When C substituting for O (site 2 of 8) in BiTaO4 (space group P-1) (3.12% C) is calculated with PBEsol, the net spin moment of the cell is 2 μB.